First-principles data

formula	symmetry	system	functional	remark	result
anatase TiO2	-	interstitial palladium diffusion, path: the lowest for long-range travel, charge +2	r²SCAN	not checked against measurements	energy barrier to migration with the cell volume changed hydrostatically by -1.5% 1.443 eV; energy barrier to migration with the cell volume changed hydrostatically by +1.5% 1.315 eV; diffusion barrier at -2% equibiaxial strain in the (001) plane 1.330 eV; diffusion barrier at +2% equibiaxial strain in the (001) plane 1.369 eV; migration energy at -1% strain under uniaxial stress along [100], most favorable orientation 1.296 eV; migration energy at +1% strain under uniaxial stress along [100], most favorable orientation 1.307 eV
theta-Al2O3	-	interstitial iron diffusion, path: the lowest for long-range travel along one line, charge +3	r²SCAN	a rival form or path lies close; the supercell may bias an open shell's anisotropy; not checked against measurements	energy barrier to migration with the cell volume changed hydrostatically by -1.5% 0.618 eV; energy barrier to migration with the cell volume changed hydrostatically by +1.5% 0.663 eV; diffusion barrier at +2% equibiaxial strain in the (001) plane 0.613 eV; hopping barrier at ε = -1% under uniaxial stress σ ∥ [100] 0.647 eV; hopping barrier at ε = +1% under uniaxial stress σ ∥ [100] 0.641 eV
HfSiO4	#141	interstitial zirconium diffusion, path: the lowest for long-range travel along one line, charge +2	r²SCAN	not checked against measurements	energy barrier to migration with the cell volume changed hydrostatically by -1.5% 0.273 eV; energy barrier to migration with the cell volume changed hydrostatically by +1.5% 0.203 eV; diffusion barrier at -2% equibiaxial strain in the (001) plane 0.247 eV; diffusion barrier at +2% equibiaxial strain in the (001) plane 0.264 eV; migration energy at -1% strain under uniaxial stress along [100], most favorable orientation 0.212 eV; migration energy at +1% strain under uniaxial stress along [100], most favorable orientation 0.224 eV